crystal	case	theory	remark	ΔE‡ for 10 Å migration from the lowest-energy site [eV]
isolated Mg atom dissolved in compacted a-SiO2	charge +2, mean over cells	HSE06 on r2SCAN geometries	not checked against measurements; the glass is a bond-switching model	1.25
an extra Ir atom in amorphous HfSiO4	charge 0, mean over cells	HSE06 on r2SCAN geometries	not checked against measurements; a learned potential made the glass	2.19
Mo atom inserted into amorphous TiO2	charge +3, mean over cells	HSE06 on r2SCAN geometries	not checked against measurements; a learned potential made the glass; a lower path may be missing; charge or spin leaves the guest in some cells; an electronic state is unsure	3.30
an extra Mn atom in amorphous SiO2	charge +1, mean over cells	r2SCAN+rVV10 on r2SCAN geometries	the same calculation in r2SCAN missed its lab check; a learned potential made the glass	0.65
Ag atom inserted into amorphous Na2Si2O5	charge 0, mean over cells	DD-PBE0 on r2SCAN geometries	not checked against measurements; a learned potential made the glass	1.29
an extra Mo atom in borosilicate glass with four B to 15 Si	charge +1, mean over cells	HSE06 on r2SCAN geometries	not checked against measurements; the glass is a bond-switching model	0.61
Cu atom inserted into amorphous HfO2	charge +1, mean over cells	DD-PBE0 on r2SCAN geometries	not checked against measurements; a learned potential made the glass; a lower path may be missing	2.36
single La impurity atom in H-free SiOC glass with 9% C	charge +1, mean over cells	DFT (r2SCAN)	not checked against measurements; the glass is a bond-switching model; an electronic state is unsure; a lower path may be missing; charge or spin leaves the guest in some cells	3.30
Zn atom inserted into amorphous Si3N4	charge 0, mean over cells	DD-PBE0 on r2SCAN geometries	not checked against measurements; a learned potential made the glass; the guest binds to a flaw of the glass in some cells; a lower path may be missing	3.55
K_i in a-SiCN:H ([H] = 21 at.%)	charge +1, mean over cells	DD-PBE0 on r2SCAN geometries	not checked against measurements; the glass is a bond-switching model; the guest binds to a flaw of the glass in some cells; a lower path may be missing	2.67
Cu atom inserted into amorphous Y2Si2O7	charge 0, mean over cells	DFT (r2SCAN)	not checked against measurements; a learned potential made the glass; charge or spin leaves the guest in some cells; a saddle is unconfirmed	1.43
an extra Rh atom in hydrogenated amorphous silicon carbonitride (SiCN:H) with 39% H	charge +1, mean over cells	DFT (r2SCAN)	not checked against measurements; the glass is a bond-switching model; a lower path may be missing	2.66
one additional Li atom in normal-density a-SiO2 (bond-switching model)	charge +1, mean over cells	r2SCAN+rVV10 on r2SCAN geometries	not checked against measurements; the glass is a bond-switching model	0.64
an extra Al atom in organosilicate glass (SiCOH) with CH2 as a quarter of its bridges	charge 0, mean over cells	PBEsol on r2SCAN geometries	not checked against measurements; the glass is a bond-switching model	2.09
Li atom inserted into amorphous Al3O3N	charge +1, mean over cells	r2SCAN+rVV10 on r2SCAN geometries	not checked against measurements; a learned potential made the glass	2.18
an extra Ru atom in amorphous SiO2 with one OH group to six Si	charge 0, mean over cells	HSE06 on r2SCAN geometries	not checked against measurements; the glass is a bond-switching model; a lower path may be missing	2.15
an extra Ru atom in amorphous Ta2O5	charge 0, mean over cells	DD-PBE0 on r2SCAN geometries	not checked against measurements; a learned potential made the glass	2.21
an extra K atom in amorphous SrTiO3	charge +1, mean over cells	DFT (r2SCAN)	not checked against measurements; a learned potential made the glass; a lower path may be missing	2.23
additional Rb atom in organosilicate glass (SiCOH) with a 25% fraction of CH2 bridging groups	charge +1, mean over cells	HSE06 on r2SCAN geometries	not checked against measurements; the glass is a bond-switching model	1.35
single K atom inserted into an organosilicate glass network (SiCOH) with a 2:3 ratio of methyl groups to Si atoms	charge +1, mean over cells	r2SCAN+rVV10 on r2SCAN geometries	not checked against measurements; the glass is a bond-switching model	0.87
Ir atom inserted into amorphous HfO2	charge 0, mean over cells	PBEsol on r2SCAN geometries	not checked against measurements; a learned potential made the glass; a lower path may be missing	2.78
Zn atom inserted into amorphous MgAl2O4	charge +2, mean over cells	DD-PBE0 on r2SCAN geometries	not checked against measurements; a learned potential made the glass; a lower path may be missing	1.88
extra Ru atom in OSG (SiCOH) with a CH3:Si ratio of 1:3	charge +1, mean over cells	DD-PBE0 on r2SCAN geometries	not checked against measurements; the glass is a bond-switching model	0.63
interstitial Ru in amorphous SiBCN containing 8% H	charge 0, mean over cells	r2SCAN+rVV10 on r2SCAN geometries	not checked against measurements; the glass is a bond-switching model; the guest binds to a flaw of the glass in some cells; a saddle is unconfirmed; may be too low, as a lower state was found; an electronic state is unsure	4.05